aminated monoclinic HfO2(001), with 3.8 bridging NH2 and 3.8 bridging OH per nm², surface Hf atom (bonded to 5 O and N, and to Br of the adsorbate; 1.2 Å below the adsorbate-free surface's top heavy atom) beside reacted HBr (split into Br (on Hf) and H (on O)), coverage 0.95 per nm² / r2SCAN+rVV10 (remark: the surface is metastable, as it has a lower form; other products may be lower) / shortest bond length Hf-O 1.99 Å / longest bond length Hf-O 2.26 Å / bond length Hf-N 2.22 Å / bond length Hf-Br (to the adsorbate) 2.94 Å
low-cristobalite SiO2 (101) facet terminated by single silanols at 4.9/nm², Hf atom (in Cl3H2Hf2O3; bonded to 2 O and 3 Cl) of the adsorbed product of the step Hf-O-H* + HfCl4 → Hf-O-HfCl3* + HCl (earlier: HfCl4 binds at O-H and loses Cl as HCl, then H2O replaces the grafted group's Cl with OH, releasing HCl (three times)), coverage 0.61 per nm² / r2SCAN+rVV10 (remark: the product may have lower forms) / shortest bond length Hf-O 1.94 Å / longest bond length Hf-O 2.19 Å / shortest bond length Hf-Cl 2.32 Å / longest bond length Hf-Cl 2.41 Å / height above the adsorbate-free surface's top heavy atom 2.6 Å